{"compound": "InBP₂", "space_group": "R3m", "method": "r²SCAN", "lattice parameter along the a axis [Å]": 3.670, "length of lattice vector c [Å]": 18.79, "ρ_calc [g/cc]": 4.264, "nearest-neighbor distance averaged over all atoms [Å]": 2.128, "shortest interatomic distance d_min [Å]": 1.936}
{"compound": "Mg₂ZnO₃", "space_group": "C2/c", "system": "point defect Cu(Zn), sublattice concentration 1/6", "method": "GGA-PBE", "lattice parameter along the a axis [Å]": 5.276, "b-axis lattice constant [Å]": 9.006, "length of lattice vector c [Å]": 5.280, "average distance from the impurity site to the 6 nearest atoms [Å]": 2.164, "ΔV_atom/V_atom [%]": -0.113}
{"compound": "In2GaP3", "space_group": "Imm2", "system": "(010) surface, 18.2 Å film", "method": "WC", "remark": "doubtful: it includes the strain energy of another functional's geometry", "γ_surf [J/m2]": 0.72}
{"compound": "rock-salt magnesium oxide", "system": "(0 0 1) surface plane, 8.5 Å thick layer", "experimental value": "bulk MgO (rock-salt, Fm-3m): band gap 7.8 eV (approximate)", "method": "DFT-LDA", "calculated lowest direct bandgap [eV]": 4.005}
{"compound": "Sn₂Ge₂Se₅O₃", "system": "sheet", "method": "GGA-PBE", "remark": "doubtful: the cell and its end members may not have kept one structure", "enthalpy of mixing from the two-dimensional end members SnGeO₄ and SnGeSe₄ of the same structure type [meV per atom]": 167.8}
{"compound": "HgZnS₂", "space_group": "P3m1", "system": "(112̄0) surface plane, 3.9 Å thick layer", "method": "GGA-PBEsol", "γ_surf [J/m2]": 0.24}
{"compound": "rhombohedral KNbO3", "space_group": "R3m", "system": "Zr substituting for Nb, 1 in 7", "method": "r²SCAN", "net spin magnetization integrated over the cell [μ_B]": 1, "largest atomic spin magnetic moment [μ_B]": 0.074}
{"compound": "wurtzite aluminum nitride", "space_group": "P6₃mc", "system": "(101̄0) surface plane, 8.1 Å thick layer", "experimental value": "bulk AlN (wurtzite, P63mc): band gap 6.2 eV (300 K, direct)", "method": "HSE06@PBE", "calculated VBM–CBM gap [eV]": 3.83}
{"compound": "PtAs2", "space_group": "Pa-3", "method": "optB88-vdW", "calculated energy separation between the highest filled and lowest empty states [eV]": 0.115}
{"compound": "Li₂KAgF₄", "space_group": "I4̄", "method": "WC", "calculated largest spacing between adjacent energy levels near the Fermi level [eV]": 2.594, "calculated energy separation between the highest filled and lowest empty states [eV]": 2.594}
{"compound": "Ga2AlP2As", "space_group": "Cm", "system": "neutral P-on-As antisite, 36-atom cell", "method": "GGA-PBEsol", "average outward displacement of the defect's nearest neighbors [Å]": -0.064, "maximum host-atom displacement [Å]": 0.071}
{"compound": "AuSbO4", "space_group": "C2/c", "method": "HSE06@PBE", "calculated VBM–CBM gap [eV]": 3.43}